Calculated properties

At the r2SCAN ΔSCF level, F on C's site next to Si on C's site in 4H-SiC (space group P63mc) (4H polytype, charge -1, on the C site with 4 Si at 1.89 Å, atom: Si with 4 Si at 2.17 to 2.21 Å, part of the defect) (remark: such values missed their lab check; the frozen core may make Si's shifts 10 to 20% too large) shows a Si 2p core-level binding energy shift relative to the average over Si sites in the perfect crystal of -3.23 eV, an initial-state contribution to the Si 2p core-level shift relative to the average over Si sites in the perfect crystal of -2.85 eV and a ΔEB(Si 2p) due to final-state effects (vs. site-averaged Si in the pristine host) of -0.38 eV.
According to HSE06 ΔSCF, a Si atom (bonded to 4 O at 1.60 to 1.63 Å; 2.9 Å from the defect's centre; 4.3 Å into the amorphous SiO2 from the interface) at an O vacancy (charge +2; 1.9 Å into the amorphous SiO2 from the interface) in a stack of amorphous SiO2 with an orthorhombic Hf0.5Zr0.5O2(100) overlayer (remark: atoms' shifts narrowly missed their lab check; one small model of the interface; the alloy is an ordered stand-in; includes a wider rearrangement of the stack; atoms move off their sites; the defect has rebonded away from its first site; the frozen core made Si's shifts 12% too large in test molecules) has a Si 2p core-level shift relative to the same atom in the defect-free structure of 0.54 eV.
At the HSE06 ΔSCF on r2SCAN geometries level, a substitutional scandium impurity at the hafnium site neighboring a substitutional silicon impurity at the hafnium site in baddeleyite-type HfO2 (charge -1, atom: Si with 4 O at 1.63 to 1.72 Å, part of the defect) (remark: such values missed their lab check; the frozen core may make Si's shifts 10 to 20% too large) shows a Si 2p binding energy minus that of silicon substituting for hafnium in charge state 0 of -0.38 eV.
At the PBEsol ΔSCF on HSE06 geometries level, a Si atom (bonded to 3 O at 1.62 to 1.65 Å and 1 Si at 2.58 Å; 1.3 Å from the defect's centre; 1.2 Å into the amorphous SiO2 from the interface) at an O vacancy (charge 0; 0.7 Å into the amorphous SiO2 from the interface) in a stack of SiO2 on (001)-oriented Si0.5Ge0.5 strained to match the silicon lattice (remark: atoms' shifts narrowly missed their lab check; one small model of the interface; the alloy is an ordered stand-in; the frozen core made Si's shifts 12% too large in test molecules; includes this model's interface dipole) shows a Si 2p CLS vs. the mean BE in the defect-free Si0.5Ge0.5 interior of 2.62 eV, an initial-state Si 2p CLS vs. the mean line of the defect-free Si0.5Ge0.5 interior of 1.61 eV and a Si 2p final-state shift vs. the average peak position in the interior of the pristine Si0.5Ge0.5 of 1.01 eV.
At the r2SCAN ΔSCF on HSE06 geometries level, a Si atom (bonded to 4 O at 1.59 to 1.65 Å; 3.3 Å from the defect's centre; 2.0 Å into the amorphous SiO2 from the interface) at a Si dangling bond (backed by three C) (charge 0; spin moment 1 μB; 0.4 Å into the 4H-SiC from the interface) in a stack of SiO2 on (1-100) 4H-SiC (remark: atoms' shifts narrowly missed their lab check; one small model of the interface; the mean of any spin-split line; the frozen core made Si's shifts 12% too large in test molecules; includes this model's interface dipole) shows a Si 2p core-level shift relative to the mean binding energy inside defect-free 4H-SiC of 2.00 eV.
According to r2SCAN ΔSCF on HSE06 geometries, a Si atom (bonded to 4 O at 1.62 to 1.65 Å; 3.9 Å from the defect's centre; 2.3 Å into the amorphous SiO2 from the other interface) at interstitial H (charge +1; 5.4 Å into the amorphous SiO2 from the interface) in a stack of SiO2/Si(001) stack (structure 2) (remark: atoms' shifts narrowly missed their lab check; one small model of the interface; the frozen core made Si's shifts 12% too large in test molecules; includes this model's interface dipole) has a Si 2p core-level shift relative to the mean binding energy inside defect-free Si of 5.12 eV.
According to HSE06 ΔSCF, a Si atom (bonded to 3 O at 1.56 Å; 2.1 Å from the defect's centre; 3.9 Å into the amorphous SiO2 from the interface at the Ga face (0001) of GaN) at an O vacancy (charge +2; 2.5 Å into the amorphous SiO2 from the interface at the Ga face (0001) of GaN) in a stack of SiO2/GaN structure with polar interfaces (remark: atoms' shifts narrowly missed their lab check; one small model of the interface; a bond of the stack has broken; this charge may be bound only by the small cell; the frozen core made Si's shifts 12% too large in test molecules) has a Si 2p core-level shift relative to the same atom in the defect-free structure of 2.74 eV.
According to HSE06 ΔSCF, an added Si atom (bonded to 4 O at 1.61 to 1.66 Å; 1.9 Å into the amorphous HfO2 from the SiO2/HfO2 interface nearest the channel's lower face) at Si on Hf's site (charge 0; 1.9 Å into the amorphous HfO2 from the SiO2/HfO2 interface nearest the channel's lower face) in a stack of Si(001)/SiO2/HfO2 stack (remark: atoms' shifts narrowly missed their lab check; one small model of the interface; includes a wider rearrangement of the stack; the frozen core made Si's shifts 12% too large in test molecules; includes this model's interface dipole) has a Si 2p core-level shift relative to the mean binding energy inside defect-free Si of 3.55 eV.
According to HSE06 ΔSCF, a Si atom (bonded to 1 H at 1.61 Å and 3 Si at 2.34 to 2.38 Å; bonded to the added H; 4.6 Å into the Si from the interface) at interstitial H (charge +1; 5.4 Å into the Si from the interface) in a stack of Si4O5N2-covered Si(001) (remark: atoms' shifts narrowly missed their lab check; one small model of the interface; the frozen core made Si's shifts 12% too large in test molecules) has a Si 2p core-level shift relative to the mean binding energy inside defect-free Si of 1.20 eV.
At the r2SCAN ΔSCF on HSE06 geometries level, a Si atom (bonded to 4 N at 1.68 to 1.88 Å; 2.4 Å from the defect's centre; 4.4 Å into the amorphous Si3N4 from the interface at the N face (000-1) of Al0.25Ga0.75N) at an N vacancy (charge +3; 5.3 Å into the amorphous Si3N4 from the interface at the N face (000-1) of Al0.25Ga0.75N) in a stack of Si3N4/Al0.25Ga0.75N structure with polar interfaces (remark: atoms' shifts narrowly missed their lab check; one small model of the interface; includes a wider rearrangement of the stack; atoms move off their sites; the frozen core made Si's shifts 12% too large in test molecules) shows a Si 2p chemical shift from the average binding energy in the bulk-like region of the amorphous Si3N4 in the absence of the defect of 0.86 eV.
According to r2SCAN ΔSCF on HSE06 geometries, a Si atom (bonded to 3 Si at 2.35 to 2.43 Å and 1 Hf at 3.15 Å; 0.0 Å from the defect's centre; 0.3 Å into the Si from the interface) at a Si dangling bond (backed by three Si) (charge -1; 0.3 Å into the Si from the interface) in a stack of HfO2-covered Si(001) (remark: atoms' shifts narrowly missed their lab check; one small model of the interface; the frozen core made Si's shifts 12% too large in test molecules) has a Si 2p core-level shift relative to the same atom in the defect-free structure of -1.14 eV.
At the r2SCAN ΔSCF on HSE06 geometries level, a Si atom (bonded to 1 H at 1.45 Å and 3 O at 1.59 to 1.69 Å; bonded to the added H; 2.3 Å into the amorphous SiO2 from the SiO2/Hf0.5Zr0.5O2 interface nearest the channel's lower face) at interstitial H (charge -1; 2.5 Å into the amorphous SiO2 from the SiO2/Hf0.5Zr0.5O2 interface nearest the channel's lower face) in a stack of Hf0.5Zr0.5O2/SiO2 on Si(001) (remark: atoms' shifts narrowly missed their lab check; one small model of the interface; atoms move off their sites; the frozen core made Si's shifts 12% too large in test molecules) shows a Si 2p core-level shift relative to the same atom in the defect-free structure of -1.21 eV.
At the HSE06 ΔSCF on r2SCAN geometries level, N on O's site next to Si on La's site in hexagonal La2O3 (space group P-3m1) (charge +2, on the O site with 4 La at 2.37 to 2.45 Å, atom: Si with 3 O at 1.65 to 1.67 Å and 1 N at 1.77 Å, part of the defect) (remark: such values missed their lab check; the frozen core may make Si's shifts 10 to 20% too large) shows a Si 2p binding energy minus that of silicon substituting for lanthanum in charge state +1 of -0.14 eV.
At the r2SCAN ΔSCF on HSE06+D3(BJ) geometries level, a Si atom (bonded to 4 O at 1.58 to 1.76 Å; 2.3 Å from the defect's centre; 2.9 Å into the amorphous SiO2 from the interface) at an O vacancy (charge +2; 2.7 Å into the amorphous SiO2 from the interface) in a stack of non-crystalline SiO2 on top of a single MoS2 monolayer (remark: atoms' shifts narrowly missed their lab check; one small model of the interface; atoms move off their sites; not converged with the cell's size; the frozen core made Si's shifts 12% too large in test molecules) shows a Si 2p chemical shift from the average binding energy in the bulk-like region of the amorphous SiO2 in the absence of the defect of 1.38 eV.
According to PBEsol ΔSCF on HSE06 geometries, a Si atom (bonded to 1 H at 1.63 Å, 3 Ge at 2.36 to 2.53 Å and 1 Si at 2.37 Å; bonded to the added H; 6.2 Å into the Si0.5Ge0.5 from the Si0.5Ge0.5/SiO2 interface at the channel's upper face) at interstitial H (charge -1; 7.2 Å into the Si0.5Ge0.5 from the Si0.5Ge0.5/SiO2 interface at the channel's upper face) in a stack of HfO2/SiO2/strained-Si0.5Ge0.5(001) stack (Si in-plane lattice parameter) (remark: atoms' shifts narrowly missed their lab check; one small model of the interface; the alloy is an ordered stand-in; the frozen core made Si's shifts 12% too large in test molecules) has a Si 2p core-level shift relative to the same atom in the defect-free structure of -0.36 eV, a Si 2p chemical shift due to initial-state effects, relative to the same atom in the defect-free system of -0.40 eV and a final-state term of ΔEB(Si 2p) relative to the same atom in the defect-free model of 0.04 eV.
At the r2SCAN ΔSCF on HSE06 geometries level, a Si atom (bonded to 4 O at 1.59 to 1.64 Å; bonded to the added O; 1.8 Å into the amorphous SiO2 from the interface) at interstitial O (charge 0; 0.4 Å into the amorphous SiO2 from the interface) in a stack of amorphous Al2O3 on amorphous SiO2 (remark: atoms' shifts narrowly missed their lab check; one small model of the interface; includes a wider rearrangement of the stack; atoms move off their sites; a lower structure may be missing; the frozen core made Si's shifts 12% too large in test molecules) shows a Si 2p chemical shift from the average binding energy in the bulk-like region of the amorphous SiO2 in the absence of the defect of -0.42 eV.